Computed values

Al2Ti8C3NO2 in Cm; HSE06 (remark: doubtful: it includes the strain energy of another functional's geometry); energy of mixing ΔE_mix (reference states: Ti4AlC2O and Ti4AlN2O, both in space group P-6m2): -18.33 meV atom⁻¹